Calculated properties

compound  case  method  remark  intensity-weighted harmonic frequency ΣI_iω_i/ΣI_i [cm^-1]
a-SiO$_{2}$ terminated by OH at an areal density of 4.1 nm⁻²  band of the bend of CH bonded to two C and Hf (mixed with the C-C stretch of CH bonded to two C and Hf; antisymmetric deformation of CH3 bonded to N; the highest in wavenumber of 6 such; 3 modes per cell) at the reacting site before the step O-H* + (O)2Hf(C5H5)(NMe2)* → (O)3Hf(C5H5)* + HNMe2 (earlier: HfCp(NMe2)3 binds at O-H and loses NMe2 as HNMe2, then the grafted group loses NMe2 as HNMe2 to another O-H), 1.5 nm² cell  rev-vdW-DF2  such values missed their lab check in r2SCAN+rVV10; one small patch, and a learned potential made the glass  1424